Calculated properties

LiLaSiO4 (Pna21) by r2SCAN -> formation energy from the elements -3.23 eV/atom
LaMnSn2 (P4/nmm) by r2SCAN -> formation energy from the elements -0.53 eV/atom
Li2ZnTiO4 (P2/m) by HSE06 -> formation energy from the elements -2.37 eV/atom
Na3LuI6 (C2) by r2SCAN+rVV10 -> formation energy from the elements -1.47 eV/atom
MnNi3N (Pmmm) by r2SCAN+rVV10 -> formation energy from the elements -0.08 eV/atom
CsPbO(CO3) (P1) by r2SCAN -> formation energy from the elements -1.50 eV/atom
LiNi2Al3 (P-3m1) by PBE -> formation energy from the elements -0.53 eV/atom
LiBaBr3 (R-3c) by r2SCAN+rVV10 -> formation energy from the elements -2.18 eV/atom
ZrSiO4 (I41/amd) by r2SCAN+rVV10 -> formation energy from the elements -3.48 eV/atom; vs expt.: formation enthalpy -2033.4 kJ/mol (zircon)
Li2MgC (P63/mmc) by r2SCAN -> formation energy from the elements 0.20 eV/atom
Na2ZrS3 (Imm2) by rev-vdW-DF2 -> formation energy from the elements -1.51 eV/atom
Ba2LuNbO6 (R-3) by HSE06 -> formation energy from the elements -3.21 eV/atom